Simulation summary

CdMgO$_{8}$Sn$_{2}$Zn$_{2}$ (space group Pm) was studied in LDA (VWN) (remark: doubtful: it includes the strain energy of another functional's geometry), where its enthalpy of mixing ΔH$_{mix}$ from the Pmc21 end members CdZnSnO$_{4}$ and MgZnSnO$_{4}$ equals 3.718 meV/atom.